Computed values

According to transition-state theory on optB88-vdW//r2SCAN+rVV10, the reaction F* + aniline → NHPh* + HF on amorphous SiO<sub>2</sub> with 4.1 × 10¹⁴ F atoms/cm² (lateral cell area 1.45 nm², under 10 Pa of gas) (remark: r2SCAN+rVV10 missed its lab check on sticking probabilities; one patch of a glass that a learned potential made; the slab has a lower form) has a log10 of the net rate per site in s⁻¹, ignoring competing reactions (150 °C) of -8.7, a log10 of the net rate per site in s⁻¹, ignoring competing reactions (250 °C) of -7.3, a log10 of the net rate per site in s⁻¹, ignoring competing reactions (350 °C) of -6.3 and a log10 of the net rate per site in s⁻¹, ignoring competing reactions (450 °C) of -5.5.